With HSE06 on r2SCAN geometries, we obtain for an O atom (bonded to 1 In, 1 Ga and 1 Zn; 2.73 Å from the defect) at interstitial H (charge -1; as a hydroxyl; nearest metals Zn at 2.3 Å, Ga at 2.3 Å, Ga at 2.5 Å, Ga at 2.6 Å and Zn at 2.9 Å) in a-InGaZnO4 (remark: such values missed their lab check; a learned potential made the glass; it may ionize in a larger cell; metals trap two of the electrons, and in HSE06 such forms are almost never as stable as charge +1) a C_Q(¹⁷O) of -4.79 MHz.